DFT results

* an adlayer of atomic H on Al/Ru-terminated RuAl(110), 1.01 nm² cell: r2SCAN+rVV10//rev-vdW-DF2 (remark: not checked against measurements; the slab's lower magnetic state isn't used) E<sub>f</sub> per adsorbate at 15.8 nm⁻² (average, referenced to H<sub>2</sub>(g)) -0.66 eV, E<sub>f</sub> per adsorbate at 17.8 nm⁻² (average, referenced to H<sub>2</sub>(g)) -0.62 eV, E<sub>f</sub> per adsorbate at 21.7 nm⁻² (average, referenced to H<sub>2</sub>(g)) -0.57 eV, E<sub>f</sub> per adsorbate at 23.7 nm⁻² (average, referenced to H<sub>2</sub>(g)) -0.54 eV
* gas-phase dissociative electron attachment e⁻ + TiMeCl → TiCl⁻ + CH3: r2SCAN-D4//ωB97X-D3(BJ) (remark: not checked against measurements) thermodynamic threshold (T = 0 K) 1.68 eV
* organosilicate glass (SiCOH) with one methyl group to three Si (modelled as Si30C10O55H30), reaction Si-CH3 + NH3 → Si-NH2 + CH4 of one molecule with one Si-CH3 bond, at one 1.83 Å bond picked as typical, with the attacked Si bonded to 3 O and 1 C, and the leaving C to 3 H and 1 Si at angles of 110°, 111° and 111° to the bond: PBE0-D3(BJ) on r2SCAN+rVV10 geometries (remark: the glass is a bond-switching model) computed HOMO–LUMO gap at Γ of the initial molecule-free cell 8.00 eV, computed band gap E<sub>g</sub> of the simulation cell (Γ point, pre-reactive complex) 6.83 eV, computed HOMO–LUMO gap of the transition-state cell at Γ 6.63 eV, computed supercell band gap at Γ in the product state 6.92 eV
* low-density a-InGaZnO<sub>4</sub> (ρ = 4.75 g/cm³), Zn atom (bonded to 4 O at 1.88 to 2.13 Å), defect-free quenched configuration #4: LAK on r2SCAN geometries (remark: such values missed their lab check; a learned potential made the glass; the sign means little, as η is near 1) C_Q (e²qQ/h) of ⁶⁷Zn -26.3 MHz
* the aqueous cleavage of the In-N bond of In(OH)2(H2O)-NHIn(OH)2(H2O) (a cluster model of InN) by HCl, 3 further explicit waters, etchant at 1 mol/L, its parts already together, a path on which the metal first binds the new group: PBE0-D3(BJ)/SMD//B3LYP-D4 (remark: this method missed its lab check; the change with temperature is unreliable; the metal has fewer neighbors than in many solids, so may react far more easily than its film; the metal may hold too few waters; ωB97M-V's barriers on metals are below measured ones; forms with a further bridge, which can be much lower, were left out) log10 k (Eyring, per bond, k in s⁻¹, 80 °C, 1 M preassociated etchant) 4.8
* amorphous oxide with a metal composition of In:Ga:Zn = 3:1:1, O atom (bonded to 1 Ga and 2 Zn; 2.70 Å from the defect) at an O vacancy (charge 0; the missing O was bonded to 1 In and 3 Zn; nearest metals In at 1.2 Å, Zn at 2.0 Å, Zn at 2.4 Å, Zn at 2.8 Å and Zn at 3.3 Å): LAK on r2SCAN geometries (remark: such values missed their lab check; a learned potential made the glass) ¹⁷O quadrupole coupling C_Q (eQV_zz/h) -3.86 MHz
* wurtzite-type GaN with boron substituted on 8.33% of the cation sites, (0001) film, -3% epitaxial strain, one Ga<sub>44</sub>B<sub>4</sub>N<sub>48</sub> SQS supercell: r2SCAN meta-GGA (remark: not checked against measurements) static k value perpendicular to the c-axis at fixed strain 8.99, ε<sub>33</sub>^S (static) 11.09
* CH<sub>2</sub>CC_ads on cobalt (0001): rev-vdW-DF2 (remark: this method missed its lab check) E<sub>f</sub> (vs. CH<sub>4</sub>(g), H<sub>2</sub>(g)) 3.59 eV
* antipolar orthorhombic HfO<sub>2</sub> (space group Pbca) in which niobium substitutes for 12.5% of the cations and nitrogen for 6.25% of the anions, zero external stress, random alloy modelled by one Hf<sub>28</sub>Nb<sub>4</sub>O<sub>60</sub>N<sub>4</sub> SQS: DFT-LDA (remark: not checked against measurements) minimum pseudocubic lattice parameter 4.931 Å, intermediate pseudocubic lattice parameter 4.993 Å, longest cell edge in the pseudocubic setting 5.168 Å
* Si0.5Ge0.5(100)-(2×1), with one Cl on each dimer atom: r2SCAN ΔSCF on r2SCAN+rVV10 geometries (remark: one random arrangement of the alloy; a 3p hole stands in for the 3d one) Ge 3d5/2 core ionization energy at an interior site around 6 Å deep (from the vacuum level, calibrated to one experimental peak) 34.98 eV
* F-covered Si(110) with one adatom bound to each topmost Si, etch step (*Si)(*SiF)2SiF + H2O(g) → (*Si)(*SiF)SiF(OH) + *SiHF (H2O breaking the Si-Si chain bond), supercell cross-section 1.25 nm²: HSE06-D3(BJ)//r2SCAN+rVV10 with a ωB97M-V cluster correction (remark: not checked against measurements) adsorption energy E<sub>ads</sub> before reaction (negative = exothermic) -0.38 eV, ΔE<sub>rxn</sub> from isolated reactants to product -0.21 eV
* ZrCl<sub>2</sub>(NH<sub>2</sub>)⁻ + Cl dissociation channel of electron attachment to an isolated ZrCl<sub>3</sub>(NH<sub>2</sub>) molecule: PBE0-D3(BJ)//ωB97X-D3(BJ) (remark: not checked against measurements) thermodynamic threshold (T = 0 K) 4.18 eV
* C (Fd-3m), interstitial Fe, charge +1, 1 unpaired electron: PBEsol (partly with r2SCAN force constants) + T-matrix (remark: not checked against measurements; leaves out scattering by the defect's spin or reorientation; from a small supercell, whose images affect the defect strongly) phonon frequency at the scattering resonance 7.5 THz
* elementary step H<sub>2</sub>O* → OH* + H* at the N/Ti-terminated (100) surface of TiN: harmonic transition-state theory on optB88-vdW//rev-vdW-DF2 (remark: the same calculation in rev-vdW-DF2 missed its lab check on barriers) log₁₀ of the forward rate constant k<sub>f</sub> (s⁻¹) at 200 °C 8.7, log₁₀ of the forward rate constant k<sub>f</sub> (s⁻¹) at 300 °C 9.3, log₁₀ of the forward rate constant k<sub>f</sub> (s⁻¹) at 400 °C 9.7, log10(k<sub>rev</sub>/s⁻¹) at 300 °C, per site at unit coverages 6.1, log10 of the reactive sticking coefficient at 300 °C -0.9
* CN on β-Mo<sub>2</sub>N(001) with both Mo and N atoms in the terminating layer: rev-vdW-DF2 (remark: this method missed its lab check) formation energy w.r.t. CH<sub>4</sub>(g) + NH<sub>3</sub>(g) + H<sub>2</sub>(g) 1.07 eV
* the aqueous cleavage of the Si-N bond of SiF3-NHSiH3 (a cluster model of silicon nitride) by HF2⁻, 3 further explicit waters, etchant at 1 mol/L, associative path: LC-ωPBE-D3(BJ)/SMD//B3LYP-D4 (remark: this method missed its lab check; ωB97M-V's Si-N barriers are far below those from measured etch rates) overall free-energy barrier ΔG‡ (25 °C, largest climb from the reactants or any earlier minimum, even an off-pathway one) 29.8 kJ/mol, log10(k<sub>Eyring</sub>/s⁻¹) per bond at 25 °C with 1 mol/L etchant 7.6
* hydroxylated monoclinic ZrO2(-111), with 4.5 bridging OH per nm², carrying the product of O-H* + RuCp2 → O-Ru(C5H5)* + CpH, reaction Ru(C5H5)* + H2 → RuH(C5H5)* + H* (with that H on an atom that held the fragment), simulation cell cross-section 1.33 nm²: HSE06-D3(BJ)//r2SCAN+rVV10 (remark: not checked against measurements; the precursor's own reaction is doubtful) ΔE<sub>rxn</sub> (separated reactants → adsorbed products) -0.73 eV
* bare W(110) versus 4H-SiC(0001), with one OH on each top Si atom, initial uptake of tetrakis(dimethylamido)hafnium after the inhibitor (dimethylamino)trimethylsilane (100 Pa; a full layer wherever it stays), precursor partial pressure 10 Pa: transition-state theory on rev-vdW-DF2//r2SCAN+rVV10 (no better than guessing on published processes) (remark: this method missed its lab check on sticking probabilities; first steps on ideal surfaces, not a film's selectivity; this approach missed its lab check on selectivity; uptake on W(110) may be too high; uptake on hydroxylated SiC may be too high) log₁₀ of the uptake selectivity ratio, W(110) over hydroxylated SiC, at 150 °C -13.4, log₁₀ of the uptake selectivity ratio, W(110) over hydroxylated SiC, at 250 °C -10.7, log₁₀ of the uptake selectivity ratio, W(110) over hydroxylated SiC, at 350 °C -8.9
* amorphous oxide with a metal composition of In:Ga:Zn = 3:1:2, In atom (bonded to 6 O at 2.17 to 2.28 Å), defect-free quenched configuration #7: r2SCAN with semicore states (remark: such values missed their lab check, which had only other elements; a learned potential made the glass) ¹¹⁵In quadrupole coupling C_Q (eQV_zz/h) -86 MHz
* one Ag atom on free-standing monolayer 1H-MoSe2 with a vacancy of one Mo and three of its Se neighbours (cut from the upper face): r2SCAN+rVV10 (remark: this method missed its lab check) adsorption energy at the most stable site, relative to the isolated atom (positive = bound) 2.77 eV, ΔE<sub>TS</sub> for atom permeation, referenced to the gas-phase atom -2.50 eV, most favorable site energy measured from bulk silver 0.40 eV, energy of the penetration transition state referenced to bulk Ag 0.67 eV, energy of the most strongly bound site measured from the adatom state on the pristine sheet -1.92 eV, ΔE<sub>TS</sub> for passing through the sheet (ref. adatom on pristine sheet) -1.65 eV
* amorphous oxide with a metal composition of In:Ga:Zn = 10:1:1, In atom (bonded to 5 O at 2.08 to 2.23 Å) (the lower in coupling of 2 such), defect-free quenched configuration #4: r2SCAN with semicore states (remark: such values missed their lab check, which had only other elements; a learned potential made the glass) ¹¹⁵In quadrupole coupling C_Q (eQV_zz/h) -212 MHz
* anatase-phase TiO<sub>2</sub> with 1 Zn substituted for Ti and 1 O atom removed in a cell of 8 formula units, most stable configuration found, fully relaxed cell: DFT-LDA (remark: the same calculation in r2SCAN+rVV10 missed its lab check; these methods wrongly put other TiO2 phases below rutile) energy difference ΔE relative to the rutile structure 10.1 meV per formula unit
* tetragonal P42/nmc ZrO<sub>2</sub> with Ti substituting 6.25% of the cations, in-plane lattice fixed to the polar phase's (111) plane at +1% biaxial strain, most stable orientation of this phase, one Zr<sub>30</sub>Ti<sub>2</sub>O<sub>64</sub> special quasirandom structure: r2SCAN+rVV10 effective coordination number (ECN) of Ti 4.7, mean bond length around Ti 1.925 Å, effective coordination number (ECN) of Zr 6.4, mean bond length around Zr 2.141 Å, effective coordination number (ECN) of O 3.1, mean bond length around O 2.123 Å
* HfAl<sub>2</sub>O<sub>5</sub> in non-crystalline form, reaction Al-O + NH3 → Al-NH2 + H-O of one molecule with one Al-O bond, for one representative 1.82 Å Al–O bond, attacked Al coordinated by 5 O, leaving O by 3 Al, at 98° and 132° to the breaking bond: r2SCAN on r2SCAN+rVV10 geometries (remark: barely checked against measurements; a learned potential made the glass; other bonds change too; probably about 0.2 eV too low, to judge by coupled cluster on molecules; the search is unsure in glasses with a metal; the attacked bond doesn't fully break) reaction barrier measured from the free molecule and the empty glass 3.19 eV